Computed values

Formula & Symmetry & System & Method & Rigid-body separation energy E$_{sep}$ at a crack opening of 2.2 Å [J/m^2] & Unrelaxed cleavage energy at full separation [J/m^2] \\
\hline
Cu & Fm-3m & (111) cleavage through a layer of substitutional Li on Cu sites, 4.52 Li atoms/nm² (1 per 4 primitive surface cells), charge-neutral supercell, cleaved between atomic layers 2.06 Å apart & r2SCAN & 2.720 & 3.008 \\
Al & Fm-3m & (111) cleavage through a layer of substitutional Re on Al sites, 3.63 Re atoms/nm² (1 per 4 primitive surface cells), charge-neutral supercell, cleaved between atomic layers 2.30 Å apart & r2SCAN & 2.164 & 2.408 \\